Simulation summary

monoclinic Ga<sub>2</sub>O<sub>3</sub>, (C<sub>O</sub> + Be<sub>Ga</sub>) complex, charge +3, at a 6-fold site of Ga and a 4-fold site of O, C1 but nearly Cs symmetry, atom: the defect's C, with 2 O and 1 Ga as neighbours
functional: r²SCAN
single-atom spring constant k<sub>max</sub> along the stiffest direction with all other atoms clamped: 56.4 eV/Å²
self-force constant along the middle principal axis with the rest of the lattice frozen: 45.9 eV/Å²
on-site force constant along the softest direction (all other atoms fixed): 11.9 eV/Å²

HF-mediated hydrolytic Ge–Ge scission of Ge(GeH<sub>3</sub>)(OH)<sub>2</sub>-GeH<sub>3</sub>, a cluster model for germanium, in water, 3 further explicit waters, etchant at 1 mol/L, direct path with no adduct
functional: ωB97M-V/SMD//B3LYP-D4
remark: this method missed its lab check
relative electronic energy of the pre-reactive complex (separated reactants set to zero): -50.9 kJ mol⁻¹
electronic energy of the first transition state relative to the separated reactants (Ge-O forms, Ge-Ge breaks and 3 H transfers): 85.6 kJ/mol
ΔE<sub>elec</sub>(separated reactants → IM, bond cleaved, new group on the centre): 82.0 kJ mol⁻¹
electronic energy change from the isolated reactants to transition state 2 (2 transfers of hydrogen): 88.0 kJ mol⁻¹
E<sub>elec</sub>(PC) rel. to isolated reactants: -41.8 kJ mol⁻¹

bcc Mo(110)–fcc Cu(111) heterointerface (interfacial O, Γ = 2.6 atoms/nm²), listed from the bottom up, matched at 11:14 surface cells, strained by up to 1.7%, each crystal's close-packed rows turned from the last one's by 4°
functional: r²SCAN + Landauer transport
remark: this method missed its lab check on sharp joins of pure metals; an idealized interface
AR: 1.19 fΩ m²
average reflection probability R for electrons incident from the lower Mo side: 58.2 %
average reflection probability R for electrons incident from the upper Cu side: 56.8 %
ballistic Landauer conductance per unit area: 0.4818 ×10¹⁵ S/m²

the reactant complex of the gas-phase ligand exchange IrF6 + AlH(CH3)2 → IrHF5 + Al(CH3)2F, quartet
functional: r²SCAN-D4//ωB97X-D3(BJ)
remark: not checked against measurements; strong spin-orbit coupling is left out
relative enthalpy ΔH at 298 K (isolated reactants taken as zero): -195.1 kJ mol⁻¹

a-GaZnO (Ga:Zn = 1:1), Zn atom (neighbours O at 1.96, 2.00, 2.01 and 2.01 Å; nearest metal Ga at 2.69 Å; 2.57 Å from the defect) at an O vacancy (charge +1; the missing O was bonded to 2 Ga and 1 Zn; nearest metals Ga at 1.7 Å, Ga at 1.9 Å, Zn at 2.6 Å, Zn at 2.8 Å and Ga at 3.3 Å)
functional: r²SCAN
remark: not checked against measurements; a learned potential made the glass; it may ionize in a larger cell; the isotropic part lacks core polarization; this form is never the stable one in HSE06
isotropic part of the ⁶⁷Zn hyperfine interaction: 38.2 MHz
smallest-magnitude principal value of the ⁶⁷Zn hyperfine tensor: 34.5 MHz
intermediate-magnitude ⁶⁷Zn A-tensor principal component: 36.6 MHz
largest-magnitude ⁶⁷Zn A-tensor principal component: 43.6 MHz

gas-phase ion-pair formation e⁻ + Rh(hfac)(C2H4)2 → Rh(hfac)(C2H4)⁻ + C2H4⁺ + e⁻, hfac: hexafluoroacetylacetonato
functional: PBE0-D3(BJ)//ωB97X-D3(BJ)
remark: not checked against measurements
E<sub>th</sub> (thermochemical, 0 K): 10.14 eV

4H-SiC (P6<sub>3</sub>mc), Ta<sub>i</sub>, 4H polytype, charge 0, spin 1/2, about C3v symmetry, nucleus: Si with 4 C at 1.86 to 1.88 Å, 4.98 Å from the atom with the most spin, mean of 3 alike
functional: HSE06
net unpaired spin inside the atomic Voronoi polyhedron: 0.003 electrons
s-projected spin magnetization within the atom's PAW sphere: 0.001 electrons
atomic p spin population ρ<sub>p</sub> (PAW sphere): 0.001 electrons

tetragonal CuAl<sub>2</sub> (I4/mcm), neutral Vac<sub>Al</sub>, removed Al referred to the pure element
functional: r²SCAN+rVV10 on rescaled r²SCAN geometries
remark: not checked against measurements
E<sub>f</sub>: 1.4 eV

β-Si<sub>3</sub>N<sub>4</sub>, Au<sub>Si</sub>, with the pure elements as reservoirs
functional: r²SCAN with HSE06 band edges
remark: not converged with the cell's size; not checked against measurements
defect formation energy with E<sub>F</sub> halfway between the VBM and CBM: 9.06 eV
ground-state defect charge for E<sub>F</sub> − E<sub>V</sub> = E<sub>g</sub>/2: -2 e

a-SiO<sub>2</sub> on a-InGaZnO<sub>4</sub>, model's 15 Zn atoms bonded to four O in the amorphous InGaZnO4 in a stack
functional: PBEsol on HSE06 geometries
remark: atoms' shifts narrowly missed their lab check; one small model of the interface
average initial-state zinc 2p core-level binding energy shift with respect to the mean line position within the amorphous InGaZnO<sub>4</sub>: 0.00 eV
lowest initial-state shift ΔE<sub>B</sub> of the Zn 2p level relative to its mean in the interior of the amorphous InGaZnO<sub>4</sub>: -0.32 eV
highest initial-state contribution to the zinc 2p binding-energy shift relative to the mean line inside the a-InGaZnO<sub>4</sub>: 0.36 eV

otherwise H-covered Si(001)-2×1, band of the Ge-H stretch of GeH bonded to Ge and two Si (one mode per cell) at the reacting site after the step AsH3(g) → AsH2* + H* (at the two atoms of one dimer (bare Ge and bare Ge)), 2.4 nm² cell
functional: r²SCAN+rVV10
remark: not checked against measurements; this method's intensities are noisy on Si and Ge, and weak ones by twofold or more; the product may have lower forms
IR intensity per cell from the dynamic dipole normal to the surface: 22 km/mol

the Cu vacancy on Al/Cu-terminated C2/m CuAl(001), ideal cut, lowest-energy termination, cell with β = 125°
functional: r²SCAN + transition-state theory with r²SCAN vibrations
remark: this method missed its lab check on pure metals' adatoms
decimal logarithm of the defect diffusivity in cm²/s for surface migration along [0-10] at 300 °C: -8.8
log10 of the mass-transfer surface diffusivity δ<sub>s</sub>·D<sub>s</sub> in cm^3/s along [0-10] at 100 °C, stoichiometric composition: -22.5
log10 of the mass-transfer surface diffusivity δ<sub>s</sub>·D<sub>s</sub> in cm^3/s along [0-10] at 300 °C, stoichiometric composition: -18.2
log10 of the mass-transfer surface diffusivity δ<sub>s</sub>·D<sub>s</sub> in cm^3/s along [0-10] at 400 °C, stoichiometric composition: -17.0

SiH3(NMe2) adsorbed on α-cristobalite SiO2(101) with 4.9 Si-CH3 per nm², coverage 0.61 per nm², intact
functional: r²SCAN+rVV10
remark: not checked against measurements
E<sub>slab</sub>+ads − E<sub>slab</sub> − E<sub>ads</sub>,free: -0.34 eV

reaction Mo(CH2CHCH2)Cp(CO)2* + O* → Mo(CH2CHCH2)Cp(CO)* + CO2* on Mo(110)
functional: rev-vdW-DF2
remark: this method missed its lab check
E<sub>a</sub> relative to separately adsorbed reactants: 1.89 eV

an isolated pair of neutral Ag and Hg atoms, lowest electronic state found, classical scattering by the repulsive part of the potential, by centre-of-mass energy
functional: scalar-relativistic LDA
remark: not checked against measurements
transport cross-section σ<sub>tr</sub> at E = 100 eV: 5.71 Å²
transport cross-section σ<sub>tr</sub> at E = 300 eV: 3.73 Å²
transport cross-section σ<sub>tr</sub> at E = 1000 eV: 2.14 Å²
transport cross-section σ<sub>tr</sub> at E = 3000 eV: 1.21 Å²

amorphous InGaZnO4, In atom (bonded to 6 O; 3.93 Å from the defect) at an O vacancy (charge 0; the missing O was bonded to 1 In and 3 Zn; nearest metals In at 1.5 Å, Zn at 2.0 Å, Zn at 2.1 Å, Zn at 2.2 Å and Ga at 3.9 Å)
functional: r²SCAN
remark: not checked against measurements; a learned potential made the glass; with the core hole its sign may differ
initial-state chemical shift of the In 1s binding energy from its mean in the defect-free film: 0.42 eV
initial-state In 1s core-level shift (CLS) from the same atom's binding energy in the pristine structure: 0.00 eV